DFT results

| Crystal | Space group | Functional | Least plasma energy over polarisations [eV] | Share of sunlight that a flat surface absorbs [%] | Plasmonic quality −ε1/ε2 at 633 nm | Reflectance at 633 nm [%] | Contrast of the reflectance between polarisations at 633 nm [points] | Transmittance of daylight through a film 10 nm thick [%] |
|---|---|---|---|---|---|---|---|---|
| LuCI | C2/m | r2SCAN+rVV10 | 0.80 | 62 | 0.00 | 34 | 63 | 88 |